Calculated properties

crystal & symmetry & system & theory & remark & result \\
\hline
In-Ga-Zn oxide (amorphous, 1:1:2 metal atomic ratio) & - & In atom (neighbours O at 2.10, 2.12, 2.14, 2.20, 2.23 and 2.27 Å; nearest metal In at 3.07 Å; 4.95 Å from the defect) at an O vacancy (charge +1; the missing O was bonded to 1 Ga and 3 Zn; nearest metals Ga at 1.6 Å, Zn at 2.0 Å, Zn at 2.1 Å, Zn at 2.3 Å and Zn at 3.3 Å) & HSE06 on r²SCAN geometries & not checked against measurements; a learned potential made the glass; this method's Ga and In couplings were 30 to 70% too small in two measured radicals; the isotropic part lacks core polarization; this form is never the stable one in HSE06 & a$_{iso}$(¹¹⁵In) 51.7 MHz; smallest-magnitude eigenvalue of the In-115 hyperfine matrix 49.6 MHz; middle eigenvalue of the In-115 hyperfine matrix (ordered by magnitude) 49.7 MHz; ¹¹⁵In hyperfine coupling tensor principal component (largest in magnitude) 55.9 MHz \\
O-site F dopant in amorphous InGaZnO (In/Ga/Zn = 1/4/1) & - & charge state +1, F⁻ ion bound to one Ga at 1.92 Å and one In at 2.46 Å & r2SCAN & a learned potential made the glass & harmonic wavenumber of the highest localised defect vibration (host immobilised) 381 1/cm; atoms-in-molecules (AIM) charge on that fluorine atom -0.80 e \\
(0001) surface of wurtzite CoO bearing 5.7 bridging OH groups per square nanometre, representing cobalt native oxide & - & reaction Ru(EtCp)2 → C14H17Ru* + H* (by C-H scission, and then H2O leaves to the gas; Ru(EtCp)2 = bis(ethylcyclopentadienyl)ruthenium) at a full inhibitor layer of acetylacetone (enol) (bound by Hacac + OH* → C5H7O2* + H2O; 2.8 per nm²), less one molecule per cell,, supercell area 1.40 nm², p$_{gas}$ = 10 Pa & transition-state theory on HSE06-D3(BJ)//r²SCAN+rVV10 & not checked against measurements; with estimated vibrations & −k$_{B}$ d ln k$_{des}$/d(1/T) of the gaseous product at 250 °C 0.77 eV; log10 k in s⁻¹ for the product desorption step at 250 °C 9.7 \\
TaAl3 & I4/mmm & cleavage on the (110) plane, D022 structure, cut between atomic planes 1.36 Å apart, with Al outermost on one side and Ta and Al on the other & r2SCAN & - & dangling-bond density of the as-cut surface 52.1 per nm²; longitudinal elastic constant normal to the plane 336 GPa \\
Mo at the symmetric (10-11)[1-210] tilt GB in Ru (hcp) & - & substituted for Ru, areal solute concentration 7.6 atoms/nm² & LAK + Landauer transport & the same calculation in r2SCAN missed its lab check on pure metals' clean boundaries; may not be converged & solute-induced increase in specific grain boundary resistance 0.163 fΩ m²; specific resistance 0.451 fΩ m²; average reflection probability R 42.3 %; conductance per area from the Landauer formula 0.9388 ×10¹⁵ S/m² \\
amorphous Si2N2O with 1.7 NH2, 3.4 OH and 3.4 NH per nm² & - & etch step (*NH)2(*O)Si(OH) + H2O(g) → (*NH)(*O)Si(OH)2 + *NH2 (H2O breaking the Si-N back bond), at the Si that starts bonded to O at 1.62, O at 1.66, N at 1.70 and N at 1.73 Å, whose 1.73 Å bond breaks, 1.18 nm² cell & RPBE//r²SCAN+rVV10 & not checked against measurements; its edge-sharing tetrahedra may be unusually reactive; one patch of a glass that a learned potential made; one site of one small amorphous model; the surface is metastable, as it has a lower form & reaction energy from separated reactants to product -0.12 eV \\
wurtzite AlN with Sc on 33.3% of the cation sites, with the dopants filling adjacent basal planes in turn & - & stress-free, Al32Sc16N48 cell, uniform polarization reversal through the layered hexagonal structure & r²SCAN+rVV10 & this method missed its lab check; real films switch at far lower fields & intrinsic E$_{c}$ from the steepest slope of the path (forward) 16.5 MV/cm; E$_{c}$,int from the path's maximum slope, backward direction 17.3 MV/cm \\
gas-phase reaction Al(C2H5)2(MeCp) → Al(C2H5)(MeCp) + C2H5 & - & - & a collision-limit estimate on ωB97M(2)//PBE0-D3(BJ) with Lindemann falloff & not checked against measurements & log k upper limit (base 10, k in s⁻¹) at 300 °C and 100 Pa N$_{2}$ -7.4 \\
the aqueous conversion of [Ba(NH3)(OH)(H2O)6]⁺ (distorted square antiprismatic, singlet) to [Ba(NH3)(OH)(H2O)5]⁺ (capped octahedral, singlet) & - & balanced by liquid water & ωB97M-V/SMD//B3LYP-D4 with no outer waters & not checked against measurements & standard ΔG at 25 °C 7.9 kJ/mol \\
the gas-phase dissociation MoCpMe → MoMe + Cp & - & - & PBE0-D3(BJ)//ωB97X-D3(BJ) & not checked against measurements & 0 K bond dissociation energy 3.14 eV \\
α-GaN & - & ($\mathrm{Fe_{Ga}}$ + $\mathrm{H_{i}}$) complex, charge 0, Cs symmetry, local vibrational mode: the 2nd highest of 4, a bend or wag of H across its bond to N & HSE06 at r²SCAN's lattice & - & ω$_{harm}$ 868 1/cm \\
o-HfO$_{2}$ & Pca2$_{1}$ & ($\mathrm{C_{O}}$ + $\mathrm{H_{i}}$) complex, charge -1, at a 4-fold site of O, C1 symmetry, local vibrational mode: the 2nd highest of 3, a bend or wag of H across its bond to C & r2SCAN & - & fraction of the mode's kinetic energy localized on the defect's H atom 0.97 \\